At the r2SCAN meta-GGA level, the 99Ru Mössbauer spectrum of Ru2ZrBa3O9 (P63/mmc) shows an isomer shift against Ru metal (Ru) of -0.24 mm/s, a quadrupole coupling (Ru) of 0.82 mm/s, a field gradient Vzz (Ru) of 10.6 ×10²¹ V/m² and a field gradient's asymmetry (Ru) of 0.00. According to r2SCAN meta-GGA, the 99Ru Mössbauer spectrum of ZnRhRuY2 (Imm2) has an isomer shift against Ru metal (Ru) of 0.02 mm/s, a quadrupole coupling (Ru) of -0.92 mm/s, a field gradient Vzz (Ru) of -11.8 ×10²¹ V/m² and a field gradient's asymmetry (Ru) of 0.53. According to r2SCAN meta-GGA, the 99Ru Mössbauer spectrum of ZnRu2La8 (C2/m) has an isomer shift against Ru metal (Ru) of 0.15 mm/s, a quadrupole coupling (Ru) of -1.69 mm/s, a field gradient Vzz (Ru) of -21.8 ×10²¹ V/m² and a field gradient's asymmetry (Ru) of 0.15. At the r2SCAN meta-GGA level, the 99Ru Mössbauer spectrum of RuInZn2O6 (C2/c) shows an isomer shift against Ru metal (Ru) of 0.02 mm/s, a quadrupole coupling (Ru) of -0.48 mm/s, a field gradient Vzz (Ru) of -6.16 ×10²¹ V/m² and a field gradient's asymmetry (Ru) of 0.26. According to r2SCAN meta-GGA, the 99Ru Mössbauer spectrum of Ru3Sc3SiSb2 (P-62m) has an isomer shift against Ru metal (Ru) of -0.44 mm/s, a quadrupole coupling (Ru) of 0.18 mm/s, a field gradient Vzz (Ru) of 2.38 ×10²¹ V/m² and a field gradient's asymmetry (Ru) of 0.47. At the r2SCAN+rVV10 level, the 99Ru Mössbauer spectrum of Ag3RuI2Cl6 (C2/m) shows an isomer shift against Ru metal (Ru) of -0.41 mm/s, a quadrupole coupling (Ru) of -0.73 mm/s, a field gradient Vzz (Ru) of -9.41 ×10²¹ V/m² and a field gradient's asymmetry (Ru) of 0.07. According to r2SCAN meta-GGA, the 99Ru Mössbauer spectrum of SnRuCoSc (F-43m) has an isomer shift against Ru metal (Ru) of -0.48 mm/s, a quadrupole coupling (Ru) of 0.06 mm/s, a field gradient Vzz (Ru) of 0.74 ×10²¹ V/m² and a field gradient's asymmetry (Ru) of 0.00. According to r2SCAN meta-GGA, the 99Ru Mössbauer spectrum of RuMnV4 (Cmmm) has an isomer shift against Ru metal (Ru) of 0.25 mm/s, a quadrupole coupling (Ru) of -0.18 mm/s, a field gradient Vzz (Ru) of -2.31 ×10²¹ V/m² and a field gradient's asymmetry (Ru) of 0.09. According to r2SCAN meta-GGA, the 99Ru Mössbauer spectrum of Sn8RuLa4 (Pmm2) has an isomer shift against Ru metal (Ru) of -0.48 mm/s, a quadrupole coupling (Ru) of -0.23 mm/s, a field gradient Vzz (Ru) of -2.94 ×10²¹ V/m² and a field gradient's asymmetry (Ru) of 0.22. At the r2SCAN+rVV10 level, the 99Ru Mössbauer spectrum of RuTb7I12 (R-3) shows an isomer shift against Ru metal (Ru) of 0.52 mm/s, a quadrupole coupling (Ru) of 0.95 mm/s, a field gradient Vzz (Ru) of 12.2 ×10²¹ V/m² and a field gradient's asymmetry (Ru) of 0.00. At the r2SCAN meta-GGA level, the 99Ru Mössbauer spectrum of RuFe4W (F-43m) shows an isomer shift against Ru metal (Ru) of -0.17 mm/s and a quadrupole coupling (Ru) of 0.00 mm/s. At the r2SCAN meta-GGA level, the 99Ru Mössbauer spectrum of Sn3RuBa (I4mm) shows an isomer shift against Ru metal (Ru) of -0.49 mm/s, a quadrupole coupling (Ru) of 0.22 mm/s, a field gradient Vzz (Ru) of 2.88 ×10²¹ V/m² and a field gradient's asymmetry (Ru) of 0.00. According to r2SCAN meta-GGA, the 99Ru Mössbauer spectrum of Al4RuNi3 (P4/mmm) has an isomer shift against Ru metal (Ru) of -0.38 mm/s, a quadrupole coupling (Ru) of 0.45 mm/s, a field gradient Vzz (Ru) of 5.76 ×10²¹ V/m² and a field gradient's asymmetry (Ru) of 0.00. According to r2SCAN meta-GGA, the 99Ru Mössbauer spectrum of IrRuLaGe2 (I-4m2) has an isomer shift against Ru metal (Ru) of -0.51 mm/s, a quadrupole coupling (Ru) of -0.07 mm/s, a field gradient Vzz (Ru) of -0.93 ×10²¹ V/m² and a field gradient's asymmetry (Ru) of 0.00. At the r2SCAN meta-GGA level, the 99Ru Mössbauer spectrum of Ru3YSi7 (R-3c) shows an isomer shift against Ru metal (Ru) of -0.16 mm/s, a quadrupole coupling (Ru) of -0.20 mm/s, a field gradient Vzz (Ru) of -2.54 ×10²¹ V/m² and a field gradient's asymmetry (Ru) of 0.71. At the r2SCAN meta-GGA level, the 99Ru Mössbauer spectrum of Ce2Ru2Al (Cmce) shows an isomer shift against Ru metal (Ru) of -0.04 mm/s, a quadrupole coupling (Ru) of 1.49 mm/s, a field gradient Vzz (Ru) of 19.2 ×10²¹ V/m² and a field gradient's asymmetry (Ru) of 0.53. According to r2SCAN meta-GGA, the 99Ru Mössbauer spectrum of RuMn2 (Cmcm) has an isomer shift against Ru metal (Ru) of -0.13 mm/s, a quadrupole coupling (Ru) of 0.09 mm/s, a field gradient Vzz (Ru) of 1.14 ×10²¹ V/m² and a field gradient's asymmetry (Ru) of 0.28. According to r2SCAN meta-GGA, the 99Ru Mössbauer spectrum of Ca4Ru6O19 (I23) has an isomer shift against Ru metal (Ru) of 0.07 mm/s, a quadrupole coupling (Ru) of -0.38 mm/s, a field gradient Vzz (Ru) of -4.89 ×10²¹ V/m² and a field gradient's asymmetry (Ru) of 0.20. According to r2SCAN meta-GGA, the 99Ru Mössbauer spectrum of SrRuPdGe2 (I-4m2) has an isomer shift against Ru metal (Ru) of -0.53 mm/s, a quadrupole coupling (Ru) of -0.24 mm/s, a field gradient Vzz (Ru) of -3.12 ×10²¹ V/m² and a field gradient's asymmetry (Ru) of 0.00. At the r2SCAN meta-GGA level, the 99Ru Mössbauer spectrum of RuSrN3 (P2/m) shows an isomer shift against Ru metal (Ru) of -0.06 mm/s, a quadrupole coupling (Ru) of -0.81 mm/s, a field gradient Vzz (Ru) of -10.5 ×10²¹ V/m² and a field gradient's asymmetry (Ru) of 0.67. According to r2SCAN meta-GGA, the 99Ru Mössbauer spectrum of RuGd2B6 (Pbam) has an isomer shift against Ru metal (Ru) of -0.25 mm/s, a quadrupole coupling (Ru) of -0.22 mm/s, a field gradient Vzz (Ru) of -2.88 ×10²¹ V/m² and a field gradient's asymmetry (Ru) of 0.37. At the r2SCAN meta-GGA level, the 99Ru Mössbauer spectrum of RuMnSr4O8 (P4/mmm) shows an isomer shift against Ru metal (Ru) of -0.19 mm/s, a quadrupole coupling (Ru) of 0.58 mm/s, a field gradient Vzz (Ru) of 7.52 ×10²¹ V/m² and a field gradient's asymmetry (Ru) of 0.80. At the r2SCAN meta-GGA level, the 99Ru Mössbauer spectrum of PdIr2RuLa8 (P2/m) shows an isomer shift against Ru metal (Ru) of 0.42 mm/s, a quadrupole coupling (Ru) of -0.52 mm/s, a field gradient Vzz (Ru) of -6.74 ×10²¹ V/m² and a field gradient's asymmetry (Ru) of 0.34. At the r2SCAN meta-GGA level, the 99Ru Mössbauer spectrum of Ba3Ru4Ga4 (I-43m) shows an isomer shift against Ru metal (Ru) of -0.28 mm/s, a quadrupole coupling (Ru) of -0.60 mm/s, a field gradient Vzz (Ru) of -7.77 ×10²¹ V/m² and a field gradient's asymmetry (Ru) of 0.00.